According to r²SCAN, magnesium bismuth iodide (Mg2BiI) [P4/mmm] has an elastic modulus C44 of 24.71 GPa.
According to PET-OMAD-S (machine-learned potential), lithium hafnium sulfide (Li4HfS4) [I-42m] has an elastic modulus C44 of 6.01 GPa, a ν_H of 0.326, a speed of sound (longitudinal, polycrystalline) of 3.657 km s⁻¹, an isotropic aggregate V_S of 1.856 km s⁻¹ and a θ_D from elastic constants of 223.7 K.
At the r2SCAN+rVV10 level, calcium metal [I4/mmm] shows an elastic modulus C44 of 10.55 GPa.
At the MACE-MPA-0 (machine-learned potential) level, intermetallic Mo2IrCo [P4/mmm] shows an elastic modulus C44 of 172.3 GPa, a ν_H of 0.297, a speed of sound (longitudinal, polycrystalline) of 6.044 km s⁻¹, an isotropic aggregate V_S of 3.245 km s⁻¹ and a θ_D from elastic constants of 447.3 K.
At the MACE-MPA-0 (machine-learned potential) level, RbCuMnTe2 [I-4m2] shows an elastic modulus C44 of 10.87 GPa, a ν_H of 0.277, a speed of sound (longitudinal, polycrystalline) of 2.731 km s⁻¹, an isotropic aggregate V_S of 1.517 km s⁻¹ and a θ_D from elastic constants of 162.2 K.
At the SevenNet-0 (machine-learned potential) level, intermetallic Sc3Co4Hg [R-3m] shows an elastic modulus C44 of 24.62 GPa, a ν_H of 0.399, a speed of sound (longitudinal, polycrystalline) of 4.540 km s⁻¹, an isotropic aggregate V_S of 1.865 km s⁻¹ and a θ_D from elastic constants of 252.8 K.
According to PET-OMat-S (machine-learned potential), intermetallic Rh3Tl4 [R-3m] has an elastic modulus C44 of 27.87 GPa, a ν_H of 0.358, a speed of sound (longitudinal, polycrystalline) of 3.077 km s⁻¹, an isotropic aggregate V_S of 1.445 km s⁻¹ and a θ_D from elastic constants of 176.8 K.
At the PET-OMAD-S (machine-learned potential) level, intermetallic YAu4Mg2 [I4/mmm] shows an elastic modulus C44 of 21.27 GPa, a ν_H of 0.355, a speed of sound (longitudinal, polycrystalline) of 3.470 km s⁻¹, an isotropic aggregate V_S of 1.645 km s⁻¹ and a θ_D from elastic constants of 207.3 K.
At the SG4 level, lithium tantalum ruthenium silicide (LiTaRuSi) [F-43m] shows an elastic modulus C44 of 140.4 GPa, a ν_H of 0.288, a speed of sound (longitudinal, polycrystalline) of 5.860 km s⁻¹, an isotropic aggregate V_S of 3.195 km s⁻¹ and a θ_D from elastic constants of 446.6 K.
According to SG4, Pd3Si [Pm-3m] has an elastic modulus C44 of 97.54 GPa, a ν_H of 0.339, a speed of sound (longitudinal, polycrystalline) of 5.489 km s⁻¹, an isotropic aggregate V_S of 2.708 km s⁻¹ and a θ_D from elastic constants of 376.7 K.
According to SevenNet-0 (machine-learned potential), intermetallic LuNiGa5 [P4/mmm] has an elastic modulus C44 of 18.37 GPa, a ν_H of 0.366, a speed of sound (longitudinal, polycrystalline) of 3.551 km s⁻¹, an isotropic aggregate V_S of 1.635 km s⁻¹ and a θ_D from elastic constants of 212.0 K.
In the lab, CdO (cubic, Fm-3m) shows a Debye temperature of 415 K. At the SevenNet-l3i5 (machine-learned potential) level, wurtzite cadmium(II) oxide [P63mc] (wurtzite input cell) shows an elastic modulus C44 of 19.85 GPa, a ν_H of 0.406, a speed of sound (longitudinal, polycrystalline) of 4.479 km s⁻¹, an isotropic aggregate V_S of 1.782 km s⁻¹ and a θ_D from elastic constants of 233.3 K.
According to GGA-PBEsol, TiTaMoCo [F-43m] has an elastic modulus C44 of 84.15 GPa, a ν_H of 0.300, a speed of sound (longitudinal, polycrystalline) of 5.655 km s⁻¹, an isotropic aggregate V_S of 3.021 km s⁻¹ and a θ_D from elastic constants of 412.1 K.
According to MACE-MPA-0 (machine-learned potential), niobium cobalt nickel silicide (Nb3Co2NiSi3) [P3m1] has an elastic modulus C44 of 60.23 GPa, a ν_H of 0.342, a speed of sound (longitudinal, polycrystalline) of 5.911 km s⁻¹, an isotropic aggregate V_S of 2.900 km s⁻¹ and a θ_D from elastic constants of 390.6 K.
According to PET-OMat-S (machine-learned potential), magnesium mercury zinc telluride (MgHg2Zn2Te5) [R3m] (ordered, space group R3m, 36% unlike pairs) has an elastic modulus C44 of 13.43 GPa, a Γ-point frequency of the computational cell's topmost phonon branch of 256.0 cm-1, a ΔE relative to the R3m ordered structure (43% unlike pairs) of -0.011 meV/atom, a ν_H of 0.318, a speed of sound (longitudinal, polycrystalline) of 3.083 km s⁻¹ and an isotropic aggregate V_S of 1.593 km s⁻¹.
At the BEEF-vdW level, Rb5RhSeO2 [P4/mmm] shows an elastic modulus C44 of 7.40 GPa, a largest atomic spin magnetic moment of 1.343 μ_B, a ν_H of 0.286, a speed of sound (longitudinal, polycrystalline) of 3.047 km s⁻¹, an isotropic aggregate V_S of 1.667 km s⁻¹ and a θ_D from elastic constants of 169.9 K.
According to MACE-MPA-0 (machine-learned potential), intermetallic Nb2AuAl3 [R-3m] has an elastic modulus C44 of 81.55 GPa, a ν_H of 0.275, a speed of sound (longitudinal, polycrystalline) of 5.918 km s⁻¹, an isotropic aggregate V_S of 3.299 km s⁻¹ and a θ_D from elastic constants of 430.9 K.
At the PET-MAD-S 1.6 (machine-learned potential) level, SnGe4Se2Te3 [R3m] (remark: doubtful: it relaxed to a cell whose proportions differ from the given one's by over 8%) shows an elastic modulus C44 of 30.67 GPa, a ν_H of 0.202, a speed of sound (longitudinal, polycrystalline) of 3.160 km s⁻¹, an isotropic aggregate V_S of 1.930 km s⁻¹ and a θ_D from elastic constants of 211.0 K.
According to CHGNet 0.3.0 (machine-learned potential), titanium indium aluminum oxide (TiIn2AlO6) [R3] has an elastic modulus C44 of 50.85 GPa, a ν_H of 0.341, a speed of sound (longitudinal, polycrystalline) of 5.900 km s⁻¹, an isotropic aggregate V_S of 2.900 km s⁻¹ and a θ_D from elastic constants of 433.0 K.
At the PET-OMat-S (machine-learned potential) level, intermetallic RhNi6Ag [P4/mmm] shows an elastic modulus C44 of 106.7 GPa, a ν_H of 0.312, a speed of sound (longitudinal, polycrystalline) of 5.457 km s⁻¹, an isotropic aggregate V_S of 2.851 km s⁻¹ and a θ_D from elastic constants of 413.7 K.
At the MACE-MPA-0 (machine-learned potential) level, scandium indium aluminum nitride (Sc2In2AlN5) [R-3m] (ordered, space group R-3m, 25% unlike pairs) shows an elastic modulus C44 of 91.96 GPa, a Γ-point frequency of the computational cell's topmost phonon branch of 599.0 cm-1, a ΔE relative to the R-3m ordered structure (0% unlike pairs) of 8.473 meV/atom, a ν_H of 0.268, a speed of sound (longitudinal, polycrystalline) of 7.396 km s⁻¹ and an isotropic aggregate V_S of 4.166 km s⁻¹.
According to MACE-MPA-0 (machine-learned potential), Lu3IrO6 [R-3] has an elastic modulus C44 of 54.28 GPa, a ν_H of 0.340, a speed of sound (longitudinal, polycrystalline) of 4.732 km s⁻¹, an isotropic aggregate V_S of 2.330 km s⁻¹ and a θ_D from elastic constants of 329.4 K.
According to GGA-PBEsol, copper neptunium oxide (Cu4NpO5) [I4/m] has an elastic modulus C44 of 21.18 GPa, a largest atomic spin magnetic moment of 1.650 μ_B, a ν_H of 0.464, a speed of sound (longitudinal, polycrystalline) of 4.374 km s⁻¹, an isotropic aggregate V_S of 1.139 km s⁻¹ and a θ_D from elastic constants of 176.9 K.
According to PET-OMat-S (machine-learned potential), intermetallic Nb4RuCo4Ni [P4/mmm] has an elastic modulus C44 of 64.20 GPa, a ν_H of 0.375, a speed of sound (longitudinal, polycrystalline) of 5.346 km s⁻¹, an isotropic aggregate V_S of 2.391 km s⁻¹ and a θ_D from elastic constants of 331.9 K.